transition-state theory on rev-vdW-DF2//r2SCAN+rVV10 (no better than guessing on published processes) run on bare Ru(0001) vs. amorphous Si₃N₄, NH₂ and NH densities 4.3 and 4.3 nm⁻², initial uptake of tetrakis(dimethylamido)titanium after the inhibitor acetylacetone (enol) (100 Pa; a layer with a one-molecule gap in each cell wherever it stays), precursor partial pressure 10 Pa (remark: this method missed its lab check on sticking probabilities; first steps on ideal surfaces, not a film's selectivity; one patch of a glass that a learned potential made; the slab has a lower form; this approach missed its lab check on selectivity; uptake on Ru(0001) may be too high) finished: log10 of the uptake rate on Ru(0001) over that on Si3N4 (150 °C) = 4.1, log10 of the uptake rate on Ru(0001) over that on Si3N4 (250 °C) = 2.8, log10 of the uptake rate on Ru(0001) over that on Si3N4 (350 °C) = 1.9